- non-crystalline SiO$_{2}$ bearing 4.1 fluorine atoms per nm², etch step (*O)2SiF2 + CH3F(g) → (*O)SiF3 + *OCH3 (CH3F breaking the Si-O back bond), Si site with initial bond lengths Si-F 1.56, 1.58 Å and Si-O 1.60, 1.61 Å, breaking the 1.61 Å bond, 1.45 nm² cell: r2SCAN+rVV10 (remark: one edge is a state of the slab's back; one patch of a glass that a learned potential made; one site of one small amorphous model; the surface is metastable, as it has a lower form) pre-reaction highest occupied energy level of the slab with respect to vacuum -8.84 eV, slab LUMO energy vs. vacuum before the reaction step -2.35 eV
- initially bare HfO$_{2}$($\bar{1}$11) (monoclinic phase) + 0.8 HBr/nm² adsorbed, in-plane supercell area: 1.31 nm2: HSE06//r2SCAN+rVV10 slab VBM vs. vacuum -7.41 eV, vacuum-aligned CBM energy of the slab -2.08 eV
- Si(111), with one H on each top Si atom, etch step (*Si)SiI3 + H2O(g) → *SiH + SiI3(OH)(g) (H2O breaking the last Si-Si back bond), 1.15 nm² cell: r2SCAN+rVV10 (remark: its k-points omit Γ, so the gap may be too wide) pre-reaction highest occupied energy level of the slab with respect to vacuum -5.29 eV, slab LUMO energy vs. vacuum before the reaction step -3.86 eV, highest occupied orbital energy ε$_{HOMO}$ of the slab relative to E$_{vac}$ (post-step, any volatile product removed) -5.05 eV
- β-phase Si$_{3}$N$_{4}$ (0001) surface functionalized with NH$_{2}$ at 6.0 groups/nm² and NH at 6.0 groups/nm², etch step (*N)2(*NH)Si(SH) + HF(g) → (*N)2(*NH)SiF + H2S(g) (HF replacing SH), lateral cell size: 1.50 nm²: r2SCAN+rVV10 highest occupied orbital energy ε$_{HOMO}$ of the slab relative to E$_{vac}$ (post-step, any volatile product removed) -4.42 eV, lowest unoccupied eigenvalue of the reacted slab, referenced to the vacuum level, with no gas-phase products present -0.57 eV, shift in the out-of-plane dipole per cell relative to the pre-step surface (positive toward vacuum, after reaction and loss of any volatile product) 0.10 e Å